Simulation summary

compound, system, theory, remark, result
Si36N22C28H54 model of a-SiCN:H at 39 at% H, "reaction Si-CH3 + HF → Si-F + CH4 of one molecule with one Si-CH3 bond, attack on Si bonded to 2 N and 2 C, cleaving one 1.85 Å bond to C that carries 3 H and 1 Si, at 108°, 110° and 114° to that bond, site chosen for low product energy", r²SCAN on r²SCAN+rVV10 geometries, "barely checked against measurements; the glass is a bond-switching model; probably about 0.2 eV too low, to judge by coupled cluster on molecules; the highest of 2 saddles", transition-state energy (relative to the free gas and the empty glass) 1.85 eV; activation barrier (from the molecule's lowest state beside the bond) 1.84 eV
amorphous HfO2 with 6.7 OH/nm², "reaction Ru(tmm)(CO)3 → Ru(tmm)(CO)2* + CO (Ru(tmm)(CO)3 = tricarbonyl(trimethylenemethane)ruthenium) at a full inhibitor layer of aniline (bound by aniline + OH* → C6H6N* + H2O; 4.2 per nm²), less one molecule per cell,, supercell area of 1.19 nm²", rev-vdW-DF2//r²SCAN+rVV10, "not checked against measurements; from a constrained structure, not a true saddle; one patch of a glass that a learned potential made", "transition-state energy (relative to the separated reactants) 2.16 eV; activation barrier (from the adsorbed state) 2.47 eV; shift of the transition-state energy by the inhibitor (inhibited less uninhibited surface, each at its best site) 1.27 eV"
amorphous SiO2 with 4.1 OH/nm², "reaction O-[C8H11O2Si]* + Hf(NMe2)4 → O-Hf(NMe2)3* + [C8H11O2Si]NMe2 (Hf(NMe2)4 = tetrakis(dimethylamido)hafnium) at a full inhibitor layer of trimethoxy(phenyl)silane (bound by SiPh(OMe)3 + H* → SiC8H11O2* + CH4O; 2.1 per nm²), less one molecule per cell,, supercell area of 1.45 nm²", r²SCAN+rVV10, "not checked against measurements; from a constrained structure, not a true saddle; one patch of a glass that a learned potential made; the reference layer relaxed to a lower form; the slab has a lower form", transition-state energy (relative to the separated reactants) 0.04 eV; activation barrier (from the adsorbed state) 1.05 eV
clean W(110) surface, "reaction Ru(EtCp)2 → C14H17Ru* + H* (by C-H scission; Ru(EtCp)2 = bis(ethylcyclopentadienyl)ruthenium) at a full inhibitor layer of butanethiol (bound by BuSH → C4H9* + S* + ½ H2; 2.7 per nm²), less one molecule per cell,, supercell area of 1.48 nm²", rev-vdW-DF2//r²SCAN+rVV10, not checked against measurements, "transition-state energy (relative to the separated reactants) -0.38 eV; activation barrier (from the adsorbed state) 1.03 eV; shift of the transition-state energy by the inhibitor (inhibited less uninhibited surface, each at its best site) 3.07 eV"
amorphous Si3N4 with 4.3 NH2 and 4.3 NH per nm², "reaction N-H* + Ru(EtCp)(dmpd) → N-Ru(dmpd)* + EtCpH (Ru(EtCp)(dmpd) = (2,4-dimethylpentadienyl)(ethylcyclopentadienyl)ruthenium) at a full inhibitor layer of butanal (bound by butanal → C4H8O*; 0.9 per nm²), 1.16 nm² cell", r²SCAN+rVV10, not checked against measurements; its edge-sharing tetrahedra may be unusually reactive; one patch of a glass that a learned potential made; the slab has a lower form, "transition-state energy (relative to the separated reactants) 1.04 eV; shift of the transition-state energy by the inhibitor (inhibited less uninhibited surface, each at its best site) -0.06 eV; reaction energy (from the separated reactants to the adsorbed products) 0.41 eV; reaction energy (from the separated reactants to the separated products) 1.95 eV"
bare Ru(0001), "reaction Ru(EtCp)2 → C14H17Ru* + H* (by C-H scission; Ru(EtCp)2 = bis(ethylcyclopentadienyl)ruthenium) at a full inhibitor layer of butylamine (bound by BuNH2 → C4H10N* + ½ H2; 2.5 per nm²), less one molecule per cell,, 1.57 nm² cell", optB88-vdW//r²SCAN+rVV10, "not checked against measurements; a higher saddle may lie on the way; an unconfirmed saddle; the inhibitors move aside, over an unknown barrier", "transition-state energy (relative to the separated reactants) -1.02 eV; activation barrier (from the adsorbed state) 0.19 eV; shift of the transition-state energy by the inhibitor (inhibited less uninhibited surface, each at its best site) 0.65 eV"
porous organosilicate glass (SiCOH) with two methyl groups to three Si (modelled as Si27C18O45H54), "reaction Si-O + HBr → Si-Br + H-O of one molecule with one Si-O bond, mean over 3 typical bonds", r²SCAN on r²SCAN+rVV10 geometries, "barely checked against measurements; the glass is a bond-switching model; probably about 0.2 eV too low, to judge by coupled cluster on molecules", transition-state energy (relative to the free gas and the empty glass) 1.40 eV; activation barrier (from the molecule's lowest state beside the bond) 1.58 eV
"monoclinic ZrO2(-111), hydroxylated (4.5 bridging OH per nm²)", "reaction O-H* + Ru(tmm)(CO)3 → O-Ru(CO)3(tmm·H)* (Ru(tmm)(CO)3 = tricarbonyl(trimethylenemethane)ruthenium) at a full inhibitor layer of butanal (bound by butanal + H* → C4H9O*; 3.0 per nm²), supercell area of 1.33 nm²", optB88-vdW//r²SCAN+rVV10, "not checked against measurements; from a constrained structure, not a true saddle; the true top may be higher", "transition-state energy (relative to the separated reactants) 0.80 eV; activation barrier (from the adsorbed state) 1.56 eV; shift of the transition-state energy by the inhibitor (inhibited less uninhibited surface, each at its best site) 0.68 eV"
hydrogenated amorphous silicon carbide (SiC:H) with 42% H (modelled as Si40C44H60), "reaction Si-H + H2O → Si-OH + H2 of one molecule with one Si-H bond, at one 1.48 Å bond picked as typical, with the attacked Si bonded to H at 1.48, C at 1.85, C at 1.87 and C at 1.89 Å, and the leaving H to 1 Si", r²SCAN+rVV10, "barely checked against measurements; the glass is a bond-switching model; probably about 0.2 eV too low, to judge by coupled cluster on molecules", transition-state energy (relative to the free gas and the empty glass) 1.89 eV; activation barrier (from the molecule's lowest state beside the bond) 2.24 eV
Cu2O(100) with 5.6 bridging OH per nm² (a model of copper's native oxide), "reaction O-H* + MoCl5 → O-MoCl4* + HCl at a full inhibitor layer of ethanol (bound by EtOH + OH* → C2H5O* + H2O; 5.6 per nm²), less one molecule per cell,, 1.43 nm² cell", r²SCAN+rVV10, not checked against measurements; an unconfirmed saddle, "transition-state energy (relative to the separated reactants) -1.01 eV; activation barrier (from the adsorbed state) 0.91 eV; shift of the transition-state energy by the inhibitor (inhibited less uninhibited surface, each at its best site) 1.23 eV"
OH/4H-SiC(0001) (one OH on every first-layer Si), "reaction O-H* + MoF6 → O-MoF5* + HF, supercell area of 0.98 nm²", HSE06-D3(BJ)//r²SCAN+rVV10, r2SCAN+rVV10 missed its lab check on barriers; a higher saddle may lie on the way; on the hexagonally stacked one of this polytype's two terraces, transition-state energy (relative to the separated reactants) -0.09 eV
silicon-rich hydrogenated amorphous silicon nitride (SiN:H) with 13% H (modelled as Si52N56H16), "reaction Si-Si + H2O → Si-OH + H-Si of one molecule with one Si-Si bond, at one 2.26 Å bond picked for a low transition state, with the attacked Si bonded to 3 N and 1 Si, and the leaving Si to 3 N and 1 Si at angles of 96°, 109° and 122° to the bond", r²SCAN+rVV10, "barely checked against measurements; the glass is a bond-switching model; probably about 0.2 eV too low, to judge by coupled cluster on molecules; the highest of 2 saddles", transition-state energy (relative to the free gas and the empty glass) 0.80 eV; activation barrier (from the molecule's lowest state beside the bond) 1.42 eV
clean Co(0001) surface, "reaction [C5H14NSi]* + Ru(EtCp)2 → EtCp* + [C5H14NSi]Ru(EtCp)* (Ru(EtCp)2 = bis(ethylcyclopentadienyl)ruthenium) at a full inhibitor layer of (dimethylamino)trimethylsilane (bound by SiMe3(NMe2) → SiC5H14N* + ½ H2; 2.0 per nm²), supercell area of 1.47 nm²", r²SCAN+rVV10, "not checked against measurements; a structure isn't fully relaxed; from a constrained structure, not a true saddle", transition-state energy (relative to the separated reactants) 2.33 eV; activation barrier (from the adsorbed state) 3.22 eV
organosilicate glass (SiCOH) with one methyl group to three Si (modelled as Si30C10O55H30), "reaction Si-CH3 + H2 → Si-H + CH4 of one molecule with one Si-CH3 bond, at one 1.83 Å bond picked for a low transition state, with the attacked Si bonded to 3 O and 1 C, and the leaving C to 3 H and 1 Si at angles of 107°, 112° and 113° to the bond", r²SCAN+rVV10, "barely checked against measurements; the glass is a bond-switching model; other bonds change too; probably about 0.2 eV too low, to judge by coupled cluster on molecules", transition-state energy (relative to the free gas and the empty glass) 2.83 eV; activation barrier (from the molecule's lowest state beside the bond) 2.91 eV
Si46N32C26H28 model of a-SiCN:H at 21 at% H, "reaction Si-H + H2O → Si-OH + H2 of one molecule with one Si-H bond, for a representative 1.49 Å bond between the Si under attack (bound to 1 H, 1 N, 2 C) and the leaving-group H (bound to 1 Si)", r²SCAN+rVV10, "barely checked against measurements; the glass is a bond-switching model; this glass's gap and easiest reactions may be those of defects; probably about 0.2 eV too low, to judge by coupled cluster on molecules", transition-state energy (relative to the free gas and the empty glass) 1.35 eV
mono-Cl-terminated Si(100)-(2×1) (one Cl bonded to each dimer atom), "etch step (*Ge)SiCl3 + Cl(g) → *Ge• + SiCl4(g) (Cl• breaking the last Si-Ge back bond, from the Si side; once the site has reacted with 2 Cl2; Ge in place of two of the site's Si neighbours), cell area 1.18 nm²", rev-vdW-DF2//r²SCAN+rVV10, r2SCAN+rVV10 missed its lab check on barriers; includes the strain of a crowded layer; semilocal DFT tends to lower or remove radicals' barriers; without the halogen atom's spin-orbit coupling, transition-state energy (relative to the separated reactants) -0.17 eV
borophosphosilicate glass with three B and two P to 14 Si (modelled as Si28B6P4O75), "reaction P-O + H2O → P-OH + H-O of one molecule with one P-O bond, at one 1.56 Å bond picked as typical, with the attacked P bonded to 4 O, and the leaving O to 1 P and 1 Si at an angle of 147° to the bond", r²SCAN+rVV10, "barely checked against measurements; the glass is a bond-switching model; other bonds change too; probably about 0.2 eV too low, to judge by coupled cluster on molecules; the highest of 2 saddles; the H passes by way of another atom; a higher saddle may lie on the way", transition-state energy (relative to the free gas and the empty glass) 1.05 eV
"fluorinated rutile SnO2(110), with 9.3 F per nm²", "ligand transfer F* + AlCl(CH3)2 → CH3* + AlFCl(CH3), which hands CH3 to a top Sn atom (originally bonded to 5 O and 1 F), 1.29 nm² cell", r²SCAN+rVV10, this method missed its lab check on barriers; a barrierless path may exist; a higher saddle may lie on the way; a lower path may exist; much of the barrier may be the way back from a partly reacted state; other bonds change too; sensitive to the slab's thickness; the path was followed in a higher electronic state, transition-state energy (relative to the separated reactants) -0.27 eV; reverse barrier (from the adsorbed products) 1.63 eV
amorphous Al2O3 with 7.2 OH/nm², "reaction [C2F3O2]* + Mo(CO)6 → [C2F3O2]Mo(CO)5* + CO at a full inhibitor layer of CF3COOH (bound by CF3COOH + OH* → C2O2F3* + H2O; 3.6 per nm²), less one molecule per cell,, supercell area of 1.11 nm²", ωB97M-V//r²SCAN+rVV10, not checked against measurements; one patch of a glass that a learned potential made; the slab has a lower form, transition-state energy (relative to the separated reactants) 0.32 eV; activation barrier (from the adsorbed state) 1.44 eV; reaction energy (from the separated reactants to the adsorbed products) 0.22 eV; reaction energy (from the separated reactants to the separated products) 0.43 eV
amorphous TiO2 with 4.1 OH per nm², "reaction O-H* + Hf(NMe2)4 → O-Hf(NMe2)3* + HNMe2 (Hf(NMe2)4 = tetrakis(dimethylamido)hafnium) at a full inhibitor layer of (dimethylamino)trimethylsilane (bound by SiMe3(NMe2) + H* → SiC3H9* + C2H7N; 3.4 per nm²), less one molecule per cell,, 1.46 nm² cell", HSE06-D3(BJ)//r²SCAN+rVV10, not checked against measurements; one patch of a glass that a learned potential made, "transition-state energy (relative to the separated reactants) -0.91 eV; activation barrier (from the adsorbed state) 0.06 eV; shift of the transition-state energy by the inhibitor (inhibited less uninhibited surface, each at its best site) 1.42 eV; reaction energy (from the separated reactants to the adsorbed products) -2.12 eV; reaction energy (from the separated reactants to the separated products) -1.50 eV"
clean Mo(110) surface, "reaction [C4H9S]* + Mo(NtBu)2(NMe2)2 → NMe2* + [C4H9S]Mo(NtBu)2(NMe2) (Mo(NtBu)2(NMe2)2 = bis(tert-butylimido)bis(dimethylamido)molybdenum) at a full inhibitor layer of butanethiol (bound by BuSH → C4H9S* + ½ H2; 5.9 per nm²), less one molecule per cell,, supercell area of 1.54 nm²", rev-vdW-DF2//r²SCAN+rVV10, "not checked against measurements; an inhibitor lifts off the surface, over an unknown barrier; from a constrained structure, not a true saddle", transition-state energy (relative to the separated reactants) 5.74 eV
amorphous Si2N2O, "reaction Si-O + HBr → Si-Br + H-O of one molecule with one Si-O bond, mean over 3 typical bonds", PBE0-D3(BJ) on r²SCAN+rVV10 geometries, "barely checked against measurements; a learned potential made the glass; probably about 0.2 eV too low, to judge by coupled cluster on molecules; many such bonds gave no path; at some sites the attacked bond doesn't fully break", transition-state energy (relative to the free gas and the empty glass) 3.26 eV; activation barrier (from the molecule's lowest state beside the bond) 1.39 eV
bare C54-TiSi2(001), "reaction hexyne → C6H9* + H* (by C-H scission; hexyne = 3-hexyne), 1.57 nm² cell", rev-vdW-DF2//r²SCAN+rVV10, r2SCAN+rVV10 missed its lab check on barriers; the slab has a lower form, transition-state energy (relative to the separated reactants) -2.19 eV
amorphous SiOCN with 11 at.% H (Si40O40N18C10H14 model), "reaction Si-C + H2O → Si-OH + H-C of one molecule with one Si-C bond, at a representative 1.88 Å Si–C bond, attacked Si coordinated by 2 O, 1 N and 1 C, leaving C by 2 H and 2 Si at 106°, 106° and 129° to the bond", PBE0-D3(BJ) on r²SCAN+rVV10 geometries, "barely checked against measurements; the glass is a bond-switching model; probably about 0.2 eV too low, to judge by coupled cluster on molecules", transition-state energy (relative to the free gas and the empty glass) 1.74 eV; activation barrier (from the molecule's lowest state beside the bond) 2.08 eV
organosilicate glass (SiCOH) with CH2 as a quarter of its bridges (modelled as Si32C16O48H32), "reaction Si-O + NH3 → Si-NH2 + H-O of one molecule with one Si-O bond, at one 1.62 Å bond picked for a low transition state, with the attacked Si bonded to 4 O, and the leaving O to 2 Si at an angle of 162° to the bond", r²SCAN+rVV10, "barely checked against measurements; the glass is a bond-switching model; probably about 0.2 eV too low, to judge by coupled cluster on molecules", transition-state energy (relative to the free gas and the empty glass) 1.08 eV; activation barrier (from the molecule's lowest state beside the bond) 1.40 eV
"TiN (100), bare", "reaction [C6H5N]H* + Ru(EtCp)(dmpd) → [C6H5N]Ru(EtCp)* + Hdmpd (Ru(EtCp)(dmpd) = (2,4-dimethylpentadienyl)(ethylcyclopentadienyl)ruthenium) at a full inhibitor layer of aniline (bound by aniline → C6H6N* + ½ H2; 4.5 per nm²), less one molecule per cell,, supercell area of 1.78 nm²", rev-vdW-DF2//r²SCAN+rVV10, "not checked against measurements; from a constrained structure, not a true saddle", transition-state energy (relative to the separated reactants) 4.27 eV
clean Cu(111) surface, "reaction HfCl4 → HfCl3* + Cl* at a full inhibitor layer of diethyl sulfide (bound by Et2S → C4H9S* + ½ H2; 2.7 per nm²), supercell area of 1.48 nm²", optB88-vdW//r²SCAN+rVV10, "not checked against measurements; a higher saddle may lie on the way; the inhibitors move aside, over an unknown barrier", "transition-state energy (relative to the separated reactants) -0.47 eV; activation barrier (from the adsorbed state) 0.37 eV; shift of the transition-state energy by the inhibitor (inhibited less uninhibited surface, each at its best site) 0.23 eV"
a-Hf2Si2O5N2, "reaction Si-O + H2O → Si-OH + H-O of one molecule with one Si-O bond, representative scissile bond of 1.59 Å, attacked Si center bearing 3 O and 1 N, departing O 2-fold coordinated by Si with a bond angle of 171°", PBE0-D3(BJ) on r²SCAN+rVV10 geometries, "barely checked against measurements; a learned potential made the glass; other bonds change too; probably about 0.2 eV too low, to judge by coupled cluster on molecules; the search is unsure in glasses with a metal; the highest of 2 saddles; the attacked bond doesn't fully break; a higher saddle may lie on the way", transition-state energy (relative to the free gas and the empty glass) 1.13 eV